Computed values

Compound  Symmetry  System  Method  Remark  Electron effective mass [mₑ]
InScZnO4  R3m  uniaxial [1-100] strain of +1.5%  GGA-PBEsol  -  0.25
ordered In0.625Al0.375N  P3m1  +1.6% biaxial strain parallel to (0001)  GGA-PBE  -  0.08
ScInGa2O6  P-3m1  -  GGA-PBE  -  0.29
ordered Mg0.5Zn0.5Se  Pmc2_1  -  r²SCAN  -  0.18
WSSe  Cm  +0.8% biaxial strain parallel to (100)  PBE+D3(BJ)  doubtful  0.49
Si2CO6  C2  uniaxial [010] strain of -2.4%  DFT-LDA  -  0.54
ZnSnF6  Pm  +2% biaxial strain in the (100) plane, other dimensions held  revPBE+D3  -  0.49
BaTiO2S  Pmm2  -  GGA-PBE  doubtful  0.52
LaYSc2O6  Pm  under 1.5 GPa  SCAN  doubtful  1.94
Si5GeN8  Cc  +2.25% shear strain between [001] and [010]  PBE+D3(BJ)  -  0.57
Sn3Se4S2  -  2D slab  r²SCAN  doubtful  0.34
vacancy-ordered double perovskite Rb2SnCl6  -  +3% strain along [110], no Poisson relaxation  AM05  -  0.60